compound	space group	functional	remark	elastic Debye temperature θ_D [K]	expt.
HfZrMoCu	P4mm	DFT (PBEsol)	-	284.0	-
Mg2PbS3	P-3m1	DFT (PBEsol)	-	352.8	-
In₂GaBSb₂As₂	Pmm2	DFT (PBEsol)	-	250.3	-
LaIn2BiTe2S2	P2/m	DFT (PBEsol)	-	179.6	-
Sn2SiGe3	P3m1	DFT (PBEsol)	-	291.8	-
In₃PAsSb	Cm	PET-OMAD-S (machine-learned potential)	-	227.6	-
ZrPtPdMg	F4̄3m	DFT (PBEsol)	-	255.4	-
FrInTe₂	P6₃/mmc	DFT (LDA)	-	140.3	-
VPd	P4/mmm	HISS+SOC	-	407.6	-
ScZn2Ga	P4/mmm	DFT (PBEsol)	-	370.8	-
Sr₃Sc₄O₉	R3̄	DFT (PBEsol)	-	535.0	-
Ba₂N₂H	C2/c	DFT (PBEsol)	-	223.8	-
AgInSnS₄	I4̄	DFT (LDA)	-	231.6	-
Zn₃InAlSe₅S	R3	PET-OMat-S (machine-learned potential)	-	248.1	-
VIr₂Rh	P4/mmm	optB88-vdW	-	477.6	-
In₄SnO₈	C2/m	DFT (PBEsol)	-	307.8	-
Pt₅Ga	Cmmm	hybrid DFT (HSE06)	-	246.4	-
In4AlSb5	Imm2	PET-OMAD-S (machine-learned potential)	-	201.7	-
MgPb₄Se₄S	Immm	PET-MAD-S 1.6 (machine-learned potential)	-	200.9	-
ordered LiCaP₀.₅As₀.₅	P6̄m2	DFT (LDA)	-	481.8	-
Rh₂ZnGa	P4/mmm	DFT (PBEsol)	-	420.1	-
RbPBr₆	C2/m	DFT (PBEsol)	-	103.2	-
CsVTeSe₂	P1̄	MACE-MPA-0 (machine-learned potential)	-	99.15	-
Al₂CS	P4̄m2	DFT (PBEsol)	-	667.6	-
RbGaTe2	I4/mcm	DFT (PBEsol)	-	152.2	-
TiVW	P3m1	DFT (PBEsol)	-	339.0	-
Ge2ZrTiO8	Cmm2	DFT (PBEsol)	-	684.9	-
ordered Cs₀.₅K₀.₅Li₂As₀.₅P₀.₅	Pmm2	PBEsol+D3(BJ)	-	267.1	-
MgLa₂GeO₆	C2/m	DFT (PBEsol)	-	490.3	-
α-SnS	Pnma	DFT (r2SCAN)	-	212.0	Debye temperature = 270 K (orthorhombic, 80 K)
MnFe₃	Pm3̄n	DFT (PBEsol)	doubtful	553.9	-
SrAlGaGe₂O₈	P3	DFT (PBEsol)	-	343.5	-